Calculated properties

Q: What does LDA give for a neutral O interstitial in CsFeS2 (Imm2) (32-atom cell)?
A: The calculated maximum gap around the Fermi energy is 0.444 eV and the calculated E$_{LUMO}$ − E$_{HOMO}$ is 0.444 eV.

Task: estimate the PBEsol result for a B dopant on a C site (site 3 of 7) in TiSi$_{6}$C$_{7}$ (R3m) (4.76% B doping).
Answer: net μ$_{spin}$ per cell 1 Bohr magnetons and highest spin magnetic moment among all atomic sites 0.275 Bohr magnetons

Q: What does PBE give for a (001) slab of MoP$_{4}$ (C2/c) (film thickness 10.8 Å)?
A: The work function φ is 4.83 eV.

Q: What does PBE+D3 give for In$_{6}$Ga$_{6}$Te$_{2}$SSe$_{9}$ (P31m) (remark: doubtful: it includes the strain energy of another functional's geometry)?
A: The E$_{f}$ is -0.51 eV/atom.